Simulation summary

1. grain-boundary diffusion of Ti along the (10-13)[1-210] symmetric tilt boundary of hcp Ru: RPBE (remark: the same calculation in r2SCAN missed its lab check) segregation energy, E$_{seg}$, with respect to the most stable bulk site in Ru (negative for attraction) -0.41 eV